According to r2SCAN, an Os(Sc) center in scandium trialuminide in #221 has a Bader charge of Os of -3.95 e, a magnetic moment of Os of 0 μB, a relaxation volume of -5.8 Å³ and a shortest Os-Al distance of 2.51 Å.

According to r2SCAN, an Os(B) center in titanium diboride in #191 has a Bader charge of Os of -1.47 e, a magnetic moment of Os of 0 μB, a relaxation volume of 19.0 Å³, a shortest Os-B distance of 1.97 Å and a shortest Os-Ti distance of 2.47 Å.